We ran r2SCAN+rVV10 on Fm-3m Pt(100) on C2/m Ni3Sn4(001) and found that its work of separation (WoS) is 4.24 J m-2, its d_min (film–substrate) is 2.62 Å and its contact potential difference Φ(Pt) − Φ(Ni₃Sn₄) is 1.37 eV.

When AlF₃ (011̄2) grown on SrF₂ (111) is calculated with r2SCAN+rVV10 with HSE06 band edges, the E_v(AlF₃) - E_v(SrF₂) is -2.34 eV and the E_c(AlF₃) - E_c(SrF₂) is -0.660 eV.

When Ba₃TiS₅ (001) with a Nb₃Te (100) overlayer is calculated with r2SCAN+rVV10 (remark: this method failed a lab check: work of separation), the work of separation (WoS) is 1.14 J m-2.

We ran r2SCAN+rVV10 on Ba₃SiO₅ (001) with a c-BN (100) overlayer and found that its work of separation (WoS) is 2.47 J m-2, its d_min (film–substrate) is 1.43 Å and its interface dipole is 5.78 eV.

When the amorphous AlPO₄/GaN interface is calculated with r2SCAN with hybrid band edges (remark: a learned potential made the glass; this method failed a lab check: barrier for electrons), the E_c(AlPO₄) - E_c(GaN) is 4.08 eV.

When YCoC (space group P4₂/mmc) is calculated with r2SCAN meta-GGA, the calculated density is 5.79 g/cm3, the energy relative to competing phases is -42 meV atom⁻¹, the crystal binding energy relative to isolated atoms is 5.86 eV atom⁻¹ and the density of states at the Fermi energy is 0.33 per eV per atom.

We ran r2SCAN+rVV10 with HSE06 band edges on the Al (110)/Mg₂V₂O₇ (001) interface, lattice match 3 (remark: this method failed a lab check: a barrier's change between two metals on one substrate) and found that its E_c − E_F at the interface is 0.420 eV and its E_F − E_v at the interface is 3.80 eV.

When Cu (001) on a β-YF3-type YF₃ (010) substrate is calculated with r2SCAN+rVV10, the interlayer distance at the interface is 2.33 Å.

When a PtSTe/PdS₂ heterobilayer is calculated with HSE06 with r2SCAN's spin-orbit shift, the calculated bandgap of PdS₂ is 2.21 eV and the calculated bandgap of PtSTe is 1.23 eV.

We ran r2SCAN+rVV10 on hexagonal MoTe₂ (0001) with a PbSe (100) overlayer and found that its work of separation (WoS) is 0.409 J m-2, its d_min (film–substrate) is 3.75 Å and its interface dipole is -0.0796 eV.

We ran r2SCAN+rVV10 with HSE06 band edges on RbCl (110) grown on Ba₂OTe (001), lattice match 2 and found that its E_v(RbCl) - E_v(Ba₂OTe) is -2.92 eV and its E_c(RbCl) - E_c(Ba₂OTe) is 0.959 eV.

We ran r2SCAN+rVV10 on a SnSe₂/ZrSSe heterobilayer and found that its interlayer adhesion energy is 13.3 meV/Å², its van der Waals gap is 3.47 Å and its interface dipole is -0.0725 eV.

We ran r2SCAN+rVV10 on SiC (110) [F4̄3m] with a Ba₃SiO₅ (112) overlayer and found that its work of separation (WoS) is 1.31 J m-2, its d_min (film–substrate) is 1.67 Å and its interface dipole is -3.41 eV.

We ran r2SCAN+rVV10 on Im-3m Fe(110) on Pnma CaZrO3(001), fit 2 and found that its d_min (film–substrate) is 2.03 Å and its interface dipole is 2.45 eV.

We ran r2SCAN+rVV10 on I4/mmm In(101) on Cmcm CrB(010) and found that its work of separation (WoS) is 3.13 J m-2, its d_min (film–substrate) is 2.55 Å and its contact potential difference Φ(In) − Φ(CrB) is -0.249 eV.

When HfSe₃ (001) grown on BAs (110) is calculated with r2SCAN+rVV10 with HSE06 band edges, the E_v(HfSe₃) - E_v(BAs) is -0.296 eV and the E_c(HfSe₃) - E_c(BAs) is -1.22 eV.